{"formula": "Al2InYN4", "sg": "#47", "case": "under 7.5 GPa", "xc": "optB88-vdW", "calculated lowest direct bandgap [eV]": 1.610}
{"formula": "ordered ScTa0.5Nb0.5O4", "sg": "#3", "case": "+6.75% [010]/[100] shear strain", "xc": "r2SCAN", "remark": "doubtful", "hole effective mass (harmonic mean over directions) [mₑ]": 3.268}
{"formula": "ordered GaP0.6As0.4", "sg": "#44", "case": "keeping the In5P3As2 lattice", "xc": "PBEsol", "remark": "doubtful", "G_VRH [GPa]": 33.15, "isotropic Young's modulus in the Voigt–Reuss–Hill (VRH) scheme [GPa]": 65.11, "Hill-averaged Poisson ratio": -0.018, "longitudinal wave speed cL in a polycrystal [km s⁻¹]": 4.190, "aggregate shear-wave velocity VS [km s⁻¹]": 2.989, "Debye characteristic temperature from elastic data [K]": 323.3}
{"formula": "Nb2SnPbO6", "sg": "#123", "xc": "PBE", "density of electronic states g(E) within roughly 0.2 eV on either side of the Fermi level [states/eV per atom]": 0.408}
{"formula": "InYN2", "sg": "#166", "xc": "RPBE", "V/N [A^3/atom]": 14}
{"formula": "Ag2Ta8O21", "sg": "C2/m", "xc": "PBEsol", "ΔHf [eV atom⁻¹]": -2.6}
{"formula": "Al2Ta3Ti3C4", "sg": "#164", "case": "(0001) biaxial strain, ε = +1.2%", "xc": "MACE-MPA-0 (machine-learned potential)", "strain energy [meV per atom]": 4.821, "⟨σ∥⟩ (tension positive) [GPa]": 4.859}
{"formula": "yttrium oxytelluride", "sg": "#139", "xc": "PBE", "hole effective mass (harmonic mean over directions) [mₑ]": 0.410}